Calculated properties

1. rocksalt mercury selenide (space group Fm-3m, No. 225), at 3 GPa: hybrid DFT (HSE06) density of states within about 0.2 eV of the Fermi energy 0.384 states/eV per atom, avg. Fermi velocity vF 6.935 10⁵ m/s
2. Mn2Mo3Pt2Ni3 (space group P4/mmm, No. 123), biaxial ε∥ = +2%, (110) plane: MACE-MPA-0 (machine-learned potential) ΔE vs. the undeformed cell 8.362 meV per atom, direction-averaged in-plane stress σip (positive for tension) 4.604 GPa
3. Sr4Sb2S (space group I4/mmm): DFT (PBEsol) hole effective mass (harmonic mean over directions) 0.282 m0, G_VRH 19.07 GPa, polycrystalline Young's modulus (Hill) 48.69 GPa, VRH Poisson's ratio 0.276, longitudinal acoustic velocity (polycrystalline average) 3.857 km/s
4. InAl4AsSb4 (space group I-4), at 1 GPa: TASK hole effective mass (harmonic mean over directions) 0.233 m0
5. LaCu2BiS4 (space group P2/m, No. 10): MACE-MPA-0 (machine-learned potential) (remark: without LO-TO splitting) highest optical phonon frequency at Γ 286 cm-1
6. Y2NOCl (space group P3m1, No. 156): DFT (r2SCAN) bulk modulus B0 85 GPa
7. KO2I (space group C2/c, No. 15): MGGAC calculated E_gap 1.83 eV
8. In3AlP2Sb2 (space group C2, No. 5): PET-MAD-S 1.6+D3(BJ) (machine-learned potential) longitudinal acoustic velocity (polycrystalline average) 4.275 km/s, transverse sound velocity vt of the polycrystalline aggregate 2.275 km/s, Debye temperature ΘD from the average sound velocity 248.6 K
9. RuGaCl6 (space group R-3), +3% biaxial strain in the (0001) plane, other dimensions held: PBEsol+DMFT calculated E_gap 0.41 eV
10. Pd2NiGe4 (space group R-3m, No. 166): SevenNet-l3i5 (machine-learned potential) ΔEf -0.28 eV atom⁻¹
11. Y2WMoGe2C (space group Cm, No. 8): MGGAC (remark: doubtful: the average over energy may be far from the value at the Fermi level itself, and can even change the other way) density of states within about 0.2 eV of the Fermi energy 0.255 states/eV per atom
12. C6H5FN2 (space group P-1): r²SCAN+D4 (remark: doubtful) me* 5.07 m0